{"formula": "Ba2InO3F", "sg": "P4/nmm", "case": "+2% biaxial strain in the (001) plane", "xc": "PET-OMAD-S (machine-learned potential)", "E_strained − E_unstrained [meV per atom]": 5.857, "mean in-plane stress σ_∥ (positive = tensile) [GPa]": 2.647}
{"formula": "B2PSb", "sg": "R3m, #160", "case": "[11-20] axis strained uniaxially by +2%", "xc": "LDA", "E_strained − E_unstrained [meV per atom]": 4.760, "σ_uniaxial (tensile > 0) [GPa]": 5.215}
{"formula": "Mg2AgZn2Hg", "sg": "C2/m, #12", "case": "ε_biax = +2.25% in the (001) plane", "xc": "HSE06", "remark": "doubtful", "E_strained − E_unstrained [meV per atom]": 8.133}
{"formula": "Cu3Sn4", "sg": "C2/m", "case": "+1.12% shear strain between [100] and [010]", "xc": "PET-OMat-S (machine-learned potential)", "E_strained − E_unstrained [meV per atom]": 0.169, "shearing stress [GPa]": 0.230}
{"formula": "Sc2Te2Se", "sg": "Cc, #9", "case": "under +4.5% shear between [010] and [001]", "xc": "MS1", "E_strained − E_unstrained [meV per atom]": 6.201, "shearing stress [GPa]": 1.560}
{"formula": "rock-salt lead(II) selenide", "case": "under +5.4% shear between [001] and [110]", "xc": "GFN1-xTB (tight binding)", "E_strained − E_unstrained [meV per atom]": 4.375, "shearing stress [GPa]": 1.006}
{"formula": "wurtzite CdS", "sg": "P63mc", "case": "+2% uniaxial strain along [11-20]", "xc": "PET-OMAD-S (machine-learned potential)", "E_strained − E_unstrained [meV per atom]": 1.471, "σ_uniaxial (tensile > 0) [GPa]": 0.961}
{"formula": "TiSi2C3", "sg": "P3m1, #156", "case": "[0001] axis strained uniaxially by -2%", "xc": "r²SCAN", "E_strained − E_unstrained [meV per atom]": 5.966, "σ_uniaxial (tensile > 0) [GPa]": -8.422}